Computed values

clean rutile SnO2 (110) surface, ordered monolayer of the carboxylic acid C13H26O2 (R-COOH → RCOO* + H*, R = dodecyl, H* on a surface anion), 2-molecule cell, 3.11 molecules/nm² / rev-vdW-DF2 (remark: this kind of calculation missed its lab check; sensitive to the slab's thickness; such changes were mostly too negative) / change in work function on coating (the step in the vacuum level, with no band bending) -1.74 eV
bare monoclinic ZrO2(001), ordered monolayer of the alcohol C12H26O (R-OH → RO* + H*, R = dodecyl, H* on a surface anion), 3.73 molecules per nm², 1 per cell / r2SCAN+rVV10 on rev-vdW-DF2 geometries (remark: this kind of calculation missed its lab check; such changes were mostly too negative; the surface may rebuild to a lower form) / change in work function on coating (the step in the vacuum level, with no band bending) -1.14 eV